4H-carborundum, Zn in an interstitial position ($\mathrm{Zn_{i}}$), 4H structure with 1e20 cm⁻³ charge-neutral defects, mean over crystal directions
functional: r²SCAN + T-matrix and Boltzmann transport
remark: this method missed its lab check
lattice contribution to thermal conductivity at 300 K including boundary scattering with L$_{b}$ = 20 nm: 23.9 W/(m·K)
lattice contribution to thermal conductivity at 300 K including boundary scattering with L$_{b}$ = 100 nm: 48.5 W/(m·K)
lattice contribution to thermal conductivity at 300 K including boundary scattering with L$_{b}$ = 1000 nm: 77.5 W/(m·K)

ZnInGaO$_{4}$ (IGZO) (R3m), Mg in an interstitial position ($\mathrm{Mg_{i}}$), ordered model, q = +2, n$_{def}$ = 1×10²⁰ cm⁻³, without phonon-carrier scattering
functional: r²SCAN + T-matrix and Boltzmann transport
remark: this method missed its lab check on dopants that give free carriers; the defect's scattering is probably a little low; the real, disordered material conducts heat much less well
lattice thermal conductivity along the c axis at 300 K: 14.6 W/(m·K)